Simulation summary

gaseous Rh(C2H4)(CO), name: carbonyl(ethylene)rhodium
functional: binary-encounter-Bethe (BEB) theory on G0W0 levels//ωB97X-D3(BJ)
remark: not checked against measurements
total electron impact ionisation cross-section at 10 eV: 0.759 Å²
total electron impact ionisation cross-section at 12 eV: 1.92 Å²
total electron impact ionisation cross-section at 15 eV: 3.73 Å²
total electron impact ionisation cross-section at 20 eV: 7.04 Å²
total electron impact ionisation cross-section at 30 eV: 11.7 Å²
total electron impact ionisation cross-section at 50 eV: 15.4 Å²

gaseous BMe2(CH2Ph), name: (benzyl)dimethylborane
functional: binary-encounter-Bethe (BEB) theory on Hartree-Fock orbitals with an ωB97M-V threshold
remark: not checked against measurements
total electron impact ionisation cross-section at 10 eV: 0.482 Å²
total electron impact ionisation cross-section at 12 eV: 1.26 Å²
total electron impact ionisation cross-section at 15 eV: 3.19 Å²
total electron impact ionisation cross-section at 20 eV: 8.05 Å²
total electron impact ionisation cross-section at 30 eV: 15.3 Å²
total electron impact ionisation cross-section at 50 eV: 21.5 Å²

(0001)-oriented AlN with three-quarters of a monolayer of fluorine atoms, referenced to the topmost aluminum layer, surface F atom (bonded to Al; level with the adsorbate-free surface's top heavy atom; one of 5 alike) beside intact adsorbed AlCl3, areal coverage of 1.00 per square nanometer
functional: r2SCAN on r2SCAN+rVV10 geometries
remark: the slab has an unscreened polarization field; partly dissociated, with a bond stretched by over 18%; at best metastable, as a reacted form is lower; a bond of the surface opens
net Bader charge of the fluorine atom in the ground state: -0.85 e
QTAIM charge of F in the presence of the core hole, including the hole's charge: 0.00 e
highest minus lowest initial-state F 1s core-level shift (CLS) among like atoms: 0.48 eV

single W atom on freestanding pristine monolayer 1T-PtS2
functional: rev-vdW-DF2 on r2SCAN+rVV10 geometries
remark: not checked against measurements; assumes that the spin changes freely; at its deepest site the atom has taken the place of one Pt, which it pushed off
activation energy for penetration of the sheet from its lowest-energy site: 1.80 eV

near-interfacial V_O (H added) in Si4O5N2/Si(001), 4.7 Å into the a-Si4O5N2 from interface 1
functional: HISS
remark: one site in one model; one charge is only metastable; its depth differs with its charge; the same calculation in HSE06 missed its lab check
0/-1 trap level above the silicon valence band edge: 1.95 eV

O-modified Ru(0001) (1.3 O nm⁻² added to the bare surface), recoil ejection of Ru from the surface, Ru launched straight out along the surface normal, 9×Ru-Ru + 1×Ru-O bonds, 1.09 Å under the highest atom, A = 0.76 nm², T = 0 K
functional: r2SCAN molecular dynamics
remark: this method missed its lab check on differences between elements' cohesive energies; it probably has to squeeze past another atom
energy threshold for recoil-induced ejection (E_thr): 9.01 eV
ratio of threshold recoil energy to frozen-atom removal energy: 1.08

gas-phase reaction GaMe2(OAc) → GaMe2 + OAc
functional: a collision-limit estimate on CCSD(T)//PBE0-D3(BJ)
remark: not checked against measurements; the program warned about an electronic state
upper-bound log10 k(p→∞) at 200 °C, with k in s⁻¹: -35.4
upper-bound log10 k(p→∞) at 300 °C, with k in s⁻¹: -25.8
upper-bound log10 k(p→∞) at 400 °C, with k in s⁻¹: -19.0

near-interfacial V_O defect containing 2 added H atoms, a-SiO2 on a-InGaZnO4, 5.6 Å into the a-SiO2 from interface 2
functional: r²SCAN
remark: one site in one model; a metastable level in HSE06; the same calculation in HSE06 missed its lab check
(+2/0) charge transition level above the VBM of amorphous InGaZnO4: 0.78 eV